Computed values

| Compound | Case | Method | Remark | Result |
|---|---|---|---|---|
| 2H-MoTe2 (P63/mmc) with V on 3.12% of the Mo sites (4.1×10²⁰ cm⁻³) | bulk layered crystal, periodic array of neutral dopants, at the undoped r2SCAN+rVV10 lattice, no spin-orbit coupling | TASK on r2SCAN+rVV10 geometries | the same calculation in HSE06 missed its lab check | optical effective mass along c of the undoped host in the rigid-band approximation at the same hole concentration 1.79 m0; rigid-band in-plane (⊥ c) optical effective mass of the undoped host at the same hole density 0.926 m0 |
| R3m InGaZnO4 with W substituted for 4% of the Ga atoms (4.9×10²⁰ cm⁻³) | crystal with Ga and Zn in separate layers, periodic array of neutral dopants, at the undoped r2SCAN lattice, site symmetry 3m, no spin-orbit coupling | LAK on r2SCAN geometries | the same calculation in HSE06 missed its lab check; another form is close in energy, and other methods may prefer it | cc component of the optical mass tensor for undoped host bands rigidly filled to the same electron density 0.361 m0; optical effective mass perpendicular to the c axis (undoped host, rigid bands, same electron concentration) 0.358 m0 |
| silicon-doped GaAlAs2 (P-4m2) containing 3.4×10²⁰ cm⁻³ of substitutional Si_Ga (3.12% of that sublattice) | ordered alloy, periodic array of neutral dopants, at the undoped r2SCAN lattice, no spin-orbit coupling | TASK on r2SCAN geometries | the same calculation in HSE06 missed its lab check | cc component of the optical mass tensor for undoped host bands rigidly filled to the same electron density 0.320 m0; optical effective mass perpendicular to the c axis (undoped host, rigid bands, same electron concentration) 0.265 m0 |